First-principles data

According to r2SCAN+rVV10, a lone Mo adatom on two epitaxial Co monolayers strained to the in-plane lattice of the underlying Cu(111) (remark: this method missed its lab check on metal adatoms; the added element's arrangement is assumed) has an adsorption energy relative to the free atom (negative = bound) of -3.348 eV.
At the r2SCAN+rVV10 level, a single Mo atom adsorbed on the Ru(0001) surface at 1/4 ML S coverage (remark: this method missed its lab check on metal adatoms; the added element's arrangement is assumed) shows an adsorption energy relative to the free atom (negative = bound) of -4.889 eV.